Task: estimate the r2SCAN, harmonic result for Hf₃B₂Te (P6₃/mmc, no. 194).
Answer: lowest optical phonon at Γ (negative if imaginary) by r2SCAN 49 cm⁻¹, highest phonon at Γ without the LO shift by r2SCAN 569 cm⁻¹, lowest phonon among the waves that double the cell (negative if imaginary) by r2SCAN 28 cm⁻¹, most imaginary phonon (negative, or 0 if there is none) by r2SCAN 0 cm⁻¹, top of the phonon spectrum by r2SCAN 600 cm⁻¹ and mean phonon frequency by r2SCAN 260 cm⁻¹

Q: What does r2SCAN, harmonic give for Mn₃Li₃O₈ (R3̄m, no. 166)?
A: The lowest optical phonon at Γ (negative if imaginary) by r2SCAN is 128 cm⁻¹, the highest phonon at Γ without the LO shift by r2SCAN is 667 cm⁻¹, the lowest phonon among the waves that double the cell (negative if imaginary) by r2SCAN is 70 cm⁻¹, the most imaginary phonon (negative, or 0 if there is none) by r2SCAN is 0 cm⁻¹, the top of the phonon spectrum by r2SCAN is 687 cm⁻¹ and the mean phonon frequency by r2SCAN is 407 cm⁻¹.